DFT results

| compound | symmetry | functional | result |
|---|---|---|---|
| YRuPdGe2 | I-4m2 | r2SCAN | NN Pd–Ge separation 2.46 angstrom; NN Ru–Ge separation 2.46 angstrom; NN Y–Ge separation 3.17 angstrom |
| ordered Cs0.5Rb0.5RuS2 | Cm | r2SCAN+rVV10 | NN Ru–S separation 2.25 angstrom; NN Rb–S separation 3.35 angstrom; NN Cs–S separation 3.39 angstrom |
| Cs2Rb3LiI6 | C2/m | r2SCAN+rVV10 | NN Li–I separation 3.10 angstrom; NN Rb–I separation 3.55 angstrom; NN Cs–I separation 3.74 angstrom |
| ZrV | P4/nmm | r2SCAN | NN V–V separation 2.66 angstrom; NN Zr–V separation 2.95 angstrom |
| AuICl6 | P-1 | r2SCAN+rVV10 | NN Au–Cl separation 2.29 angstrom; NN I–Cl separation 2.48 angstrom |
| Ti3WAl2 | P4/mmm | r2SCAN | NN Ti–W separation 2.71 angstrom; NN Ti–Al separation 2.76 angstrom |
| V3Cr3Ga2 | Pmm2 | r2SCAN | NN V–V separation 2.30 angstrom; NN V–Cr separation 2.36 angstrom; NN Cr–Cr separation 2.38 angstrom; NN Cr–Ga separation 2.63 angstrom |
| K2Cr2GeS6 | C2/m | r2SCAN | NN Cr–S separation 2.42 angstrom; NN Ge–S separation 2.42 angstrom; NN K–S separation 3.15 angstrom |